Computed values

We ran PBEsol on a chromium-on-zirconium substitution in ZrS [P4/nmm] (site fraction 1/16) and found that its DOS near E_F (about ±0.4 eV) is 0.589 states/eV per atom, its spin polarisation of the electronic states near the Fermi level is -0.19 %, its total spin moment m_s of the cell is 3.418 μ_B and its largest atomic spin magnetic moment is 3.109 μ_B. We ran HSE06 on Ni3Ru2Cu2Mo [Pmm2] and found that its atomic volume is 12 Å3/atom.